Calculated properties

formula	case	functional	remark	isotropic hyperfine constant a(²⁵Mg) [MHz]	²⁵Mg axial hyperfine parameter b (A∥ = a + 2b) [MHz]
periclase (MgO)	complex formed by a fluorine-on-oxygen substitution and a gallium-on-magnesium substitution, charge +1, spin 1/2, about C4v symmetry, nucleus: Mg with 6 O at 2.07 to 2.11 Å, 4.24 Å from the atom with the most spin, mean of 4 alike	DD-PBE0 on HSE06 geometries	this charge is never the stable one; the isotropic part lacks core polarization	-4.32	-0.31